First-principles data

Hf2N2ClBr in R3m, sheet, 2 layers by r2SCAN+rVV10 (remark: doubtful) => CBM depth below vacuum 4.16 eV